DFT results

| Formula | Symmetry | Functional | Theoretical largest spacing between adjacent energy levels near the Fermi level [eV] | Theoretical ε(lowest unoccupied) − ε(highest occupied) [eV] |
|---|---|---|---|---|
| monoclinic Al4 B3 Ga1 N8 | Cm | ωB97X | 11.04 | 11.04 |